{"formula": "hexagonal La2O3", "sg": "P-3m1", "case": "Hf on La's site next to a vacancy of La, charge -1, spin 1/2, about C1 symmetry, nucleus: La with 7 O at 2.38 to 2.79 Å, 2.57 Å from the atom with the most spin", "xc": "HSE06 hybrid DFT", "remark": "this charge is never the stable one; not fully relaxed; the isotropic part lacks core polarization", "A_iso(¹³⁹La) [MHz]": -11.6, "lanthanum-139 axial hyperfine parameter b (with A∥ = a + 2b) [MHz]": 1.33}